Co₄InGe₆(001) surface (I4̄2m)
functional: r2SCAN
remark: on (001), N next to Ge, H to Co and In
r²SCAN barrier height ΔE‡ for dissociating adsorbed NH₃: 1.04 eV
DFT-r2SCAN reaction barrier for NH₃ dissociation starting from the free molecule and clean surface: 0.51 eV
NH₃ dissociation TS energy (r2SCAN): 0.511 eV

MgAlSi (Pnma), (210) surface
functional: r2SCAN
remark: on (210), N next to Mg, H to Si
r²SCAN barrier height ΔE‡ for dissociating adsorbed NH₃: 1.23 eV
DFT-r2SCAN reaction barrier for NH₃ dissociation starting from the free molecule and clean surface: 0.24 eV
NH₃ dissociation TS energy (r2SCAN): 0.237 eV

Sc₈As₄Se₃(001) surface (C2/m)
functional: r2SCAN
remark: on the Sc4As3 side of (001), next to Sc
r²SCAN barrier height ΔE‡ for dissociating adsorbed NH₃: 0.96 eV
final-state energy for NH₃ dissociation onto adjacent sites (r2SCAN): -2.11 eV
NH₃ dissociation TS energy (r2SCAN): -0.063 eV

ZrMoSi(210) surface (Pnma)
functional: r2SCAN
remark: on (210), N next to Mo and Zr, H to Mo
r²SCAN barrier height ΔE‡ for dissociating adsorbed NH₃: 0.74 eV
NH₃ dissociation TS energy (r2SCAN): -0.433 eV

La3Ag4Sn4 (Immm), (121) surface
functional: r2SCAN
remark: on (121), N next to La, H to La and Sn
r²SCAN barrier height ΔE‡ for dissociating adsorbed NH₃: 1.22 eV
DFT-r2SCAN reaction barrier for NH₃ dissociation starting from the free molecule and clean surface: 0.21 eV
final-state energy for NH₃ dissociation onto adjacent sites (r2SCAN): -0.18 eV
NH₃ dissociation TS energy (r2SCAN): 0.207 eV

Sc3Ge4 (Cmcm), (010) surface
functional: r2SCAN
remark: on (010), N next to Sc, H to Ge and Sc
r²SCAN barrier height ΔE‡ for dissociating adsorbed NH₃: 1.12 eV
NH₃ dissociation TS energy (r2SCAN): -0.07 eV

Eu₂Ge(001) surface (Pnma)
functional: r2SCAN
remark: on (001), N next to Eu, H to Eu and Ge
r²SCAN barrier height ΔE‡ for dissociating adsorbed NH₃: 0.68 eV
final-state energy for NH₃ dissociation onto adjacent sites (r2SCAN): -1.39 eV
NH₃ dissociation TS energy (r2SCAN): -0.021 eV

Zr₂Zn₃Al(0001) surface (R3̄m)
functional: r2SCAN
remark: on the Zr side of (0001), next to Zr
r²SCAN barrier height ΔE‡ for dissociating adsorbed NH₃: 0.93 eV
NH₃ dissociation TS energy (r2SCAN): -0.165 eV

NiAs-type CuSn(112̄2) surface
functional: r2SCAN
remark: on (11−22), N next to Sn, H to Cu
r²SCAN barrier height ΔE‡ for dissociating adsorbed NH₃: 1.72 eV
DFT-r2SCAN reaction barrier for NH₃ dissociation starting from the free molecule and clean surface: 1.05 eV
final-state energy for NH₃ dissociation onto adjacent sites (r2SCAN): 0.56 eV
NH₃ dissociation TS energy (r2SCAN): 1.052 eV

Dy₄Ni₃Ge(001) surface (Pmm2)
functional: r2SCAN
remark: on the first side of (001), N next to Dy, H to Dy and Ni
r²SCAN barrier height ΔE‡ for dissociating adsorbed NH₃: 0.63 eV
final-state energy for NH₃ dissociation onto adjacent sites (r2SCAN): -1.96 eV
NH₃ dissociation TS energy (r2SCAN): -0.192 eV

Li2Ca6Tl (Fmmm), (010) surface
functional: r2SCAN
remark: on (010), next to Ca
r²SCAN barrier height ΔE‡ for dissociating adsorbed NH₃: 0.84 eV
DFT-r2SCAN reaction barrier for NH₃ dissociation starting from the free molecule and clean surface: 0.09 eV
NH₃ dissociation TS energy (r2SCAN): 0.088 eV

Hf2AsP (P63/mmc), (0001) surface
functional: r2SCAN
remark: on (0001), next to Hf
r²SCAN barrier height ΔE‡ for dissociating adsorbed NH₃: 0.89 eV
NH₃ dissociation TS energy (r2SCAN): -0.492 eV
final-state energy for NH₃ dissociation onto adjacent sites (r2SCAN): -2.82 eV

L10 CuAu(101) surface
functional: r2SCAN
remark: on (101), N next to Cu, H to Au and Cu
r²SCAN barrier height ΔE‡ for dissociating adsorbed NH₃: 1.86 eV
DFT-r2SCAN reaction barrier for NH₃ dissociation starting from the free molecule and clean surface: 1.35 eV
NH₃ dissociation TS energy (r2SCAN): 1.354 eV

MnCoGe(0001) surface (P6₃mc)
functional: r2SCAN
remark: on the Mn side of (0001), N next to Mn, H to Co and Mn
r²SCAN barrier height ΔE‡ for dissociating adsorbed NH₃: 0.95 eV
DFT-r2SCAN reaction barrier for NH₃ dissociation starting from the free molecule and clean surface: 0.05 eV
NH₃ dissociation TS energy (r2SCAN): 0.052 eV

ThPb(001) surface (I4₁/amd)
functional: r2SCAN
remark: on (001), next to Th
r²SCAN barrier height ΔE‡ for dissociating adsorbed NH₃: 1.01 eV
DFT-r2SCAN reaction barrier for NH₃ dissociation starting from the free molecule and clean surface: 0.06 eV
final-state energy for NH₃ dissociation onto adjacent sites (r2SCAN): -1.58 eV
NH₃ dissociation TS energy (r2SCAN): 0.056 eV

La₂ZnSnBi₃(112) surface (P4̄m2)
functional: r2SCAN
remark: on (112), N next to La, H to La and Zn
r²SCAN barrier height ΔE‡ for dissociating adsorbed NH₃: 1.19 eV
DFT-r2SCAN reaction barrier for NH₃ dissociation starting from the free molecule and clean surface: 0.15 eV
final-state energy for NH₃ dissociation onto adjacent sites (r2SCAN): -0.84 eV
NH₃ dissociation TS energy (r2SCAN): 0.151 eV

Hg₂SeS(110) surface (P4̄m2)
functional: r2SCAN
remark: on (110), N next to Hg, H to S
r²SCAN barrier height ΔE‡ for dissociating adsorbed NH₃: 1.53 eV
DFT-r2SCAN reaction barrier for NH₃ dissociation starting from the free molecule and clean surface: 1.11 eV
final-state energy for NH₃ dissociation onto adjacent sites (r2SCAN): 1.09 eV
NH₃ dissociation TS energy (r2SCAN): 1.113 eV

La₂YO₃(101̄2) surface (P3̄m1)
functional: r2SCAN
remark: on (10−12), N next to La and Y, H to La
r²SCAN barrier height ΔE‡ for dissociating adsorbed NH₃: 0.89 eV
final-state energy for NH₃ dissociation onto adjacent sites (r2SCAN): -2.07 eV
NH₃ dissociation TS energy (r2SCAN): -0.101 eV

CrB-type ScGa(010) surface
functional: r2SCAN
remark: on (010), N next to Sc, H to Ga and Sc
r²SCAN barrier height ΔE‡ for dissociating adsorbed NH₃: 0.98 eV
final-state energy for NH₃ dissociation onto adjacent sites (r2SCAN): -1.23 eV
NH₃ dissociation TS energy (r2SCAN): -0.022 eV

Sc2Ge (Pnma), (101) surface
functional: r2SCAN
remark: on (101), next to Sc
r²SCAN barrier height ΔE‡ for dissociating adsorbed NH₃: 0.61 eV
NH₃ dissociation TS energy (r2SCAN): -0.562 eV
final-state energy for NH₃ dissociation onto adjacent sites (r2SCAN): -3.07 eV

LiSn₃Te₄(001) surface (I4/mmm)
functional: r2SCAN
remark: on the LiSnTe2 side of (001), N next to Sn, H to Te
r²SCAN barrier height ΔE‡ for dissociating adsorbed NH₃: 2.13 eV
DFT-r2SCAN reaction barrier for NH₃ dissociation starting from the free molecule and clean surface: 1.52 eV
final-state energy for NH₃ dissociation onto adjacent sites (r2SCAN): 1.43 eV
NH₃ dissociation TS energy (r2SCAN): 1.518 eV

Ta₃Al(110) surface (Cmcm)
functional: r2SCAN
remark: on (110), next to Ta
r²SCAN barrier height ΔE‡ for dissociating adsorbed NH₃: 0.88 eV
NH₃ dissociation TS energy (r2SCAN): -0.529 eV

Ba₂CuGa(0001) surface (R3m)
functional: r2SCAN
remark: on (0001), next to Ba
r²SCAN barrier height ΔE‡ for dissociating adsorbed NH₃: 0.87 eV
DFT-r2SCAN reaction barrier for NH₃ dissociation starting from the free molecule and clean surface: 0.39 eV
NH₃ dissociation TS energy (r2SCAN): 0.395 eV

Mn₂FeGe₅(001) surface (P4̄n2)
functional: r2SCAN
remark: on (001), N next to Mn, H to Fe
r²SCAN barrier height ΔE‡ for dissociating adsorbed NH₃: 1.58 eV
DFT-r2SCAN reaction barrier for NH₃ dissociation starting from the free molecule and clean surface: 0.73 eV
NH₃ dissociation TS energy (r2SCAN): 0.729 eV

DyMn2Si2 (I4/mmm), (001) surface
functional: r2SCAN
remark: on the Dy side of (001), N next to Dy, H to Dy and Si
r²SCAN barrier height ΔE‡ for dissociating adsorbed NH₃: 0.92 eV
DFT-r2SCAN reaction barrier for NH₃ dissociation starting from the free molecule and clean surface: 0.03 eV
final-state energy for NH₃ dissociation onto adjacent sites (r2SCAN): -1.53 eV
NH₃ dissociation TS energy (r2SCAN): 0.031 eV

Sr3Hg2Tl (Cmmm), (010) surface
functional: r2SCAN
remark: on (010), N next to Sr, H to Hg and Sr
r²SCAN barrier height ΔE‡ for dissociating adsorbed NH₃: 1.16 eV
DFT-r2SCAN reaction barrier for NH₃ dissociation starting from the free molecule and clean surface: 0.46 eV
NH₃ dissociation TS energy (r2SCAN): 0.461 eV

Pr₃Sn(111) surface (Pm3̄m)
functional: r2SCAN
remark: on (111), next to Pr
r²SCAN barrier height ΔE‡ for dissociating adsorbed NH₃: 0.85 eV
DFT-r2SCAN reaction barrier for NH₃ dissociation starting from the free molecule and clean surface: 0.09 eV
final-state energy for NH₃ dissociation onto adjacent sites (r2SCAN): -1.73 eV
NH₃ dissociation TS energy (r2SCAN): 0.088 eV

CsCl-type TiCo(110) surface
functional: r2SCAN
remark: on (110), N next to Ti, H to Co and Ti
r²SCAN barrier height ΔE‡ for dissociating adsorbed NH₃: 0.68 eV
NH₃ dissociation TS energy (r2SCAN): -0.294 eV
final-state energy for NH₃ dissociation onto adjacent sites (r2SCAN): -2.31 eV

Co2GaAl (P4/mmm), (110) surface
functional: r2SCAN
remark: on (110), N next to Al and Co, H to Co
r²SCAN barrier height ΔE‡ for dissociating adsorbed NH₃: 1.08 eV
DFT-r2SCAN reaction barrier for NH₃ dissociation starting from the free molecule and clean surface: 0.40 eV
final-state energy for NH₃ dissociation onto adjacent sites (r2SCAN): -0.49 eV
NH₃ dissociation TS energy (r2SCAN): 0.4 eV

Ti₂Ta₂Ni₂C(101) surface (I4̄m2)
functional: r2SCAN
remark: on the Ta side of (101), N next to Ta and Ti, H to Ti
r²SCAN barrier height ΔE‡ for dissociating adsorbed NH₃: 0.38 eV
NH₃ dissociation TS energy (r2SCAN): -0.85 eV

Ba₄Ga₃Si(001) surface (Pmm2)
functional: r2SCAN
remark: on the second side of (001), N next to Ba, H to Ba and Ga
r²SCAN barrier height ΔE‡ for dissociating adsorbed NH₃: 0.76 eV
DFT-r2SCAN reaction barrier for NH₃ dissociation starting from the free molecule and clean surface: 0.30 eV
final-state energy for NH₃ dissociation onto adjacent sites (r2SCAN): -1.25 eV
NH₃ dissociation TS energy (r2SCAN): 0.303 eV

ZrTiB2 (Amm2), (001) surface
functional: r2SCAN
remark: on the Ti side of (001), N next to Ti, H to B and Ti
r²SCAN barrier height ΔE‡ for dissociating adsorbed NH₃: 0.72 eV
NH₃ dissociation TS energy (r2SCAN): -0.318 eV
final-state energy for NH₃ dissociation onto adjacent sites (r2SCAN): -2.06 eV